Simulation summary

With r²SCAN, we obtain for orthorhombic V5Ru6Rh (space group No. 71) a volume-normalized absorption cross section of a small nanosphere in water (400–700 nm) of 5.8 μm²/μm³ and a volume-normalized absorption cross section of a small nanosphere in water (700–1350 nm) of 2.4 μm²/μm³.
Calculations on monoclinic Rh2IrS6 (space group No. 12) with r²SCAN yield a volume-normalized absorption cross section of a small nanosphere in water (400–700 nm) of 7.7 μm²/μm³ and a volume-normalized absorption cross section of a small nanosphere in water (700–1350 nm) of 2.9 μm²/μm³.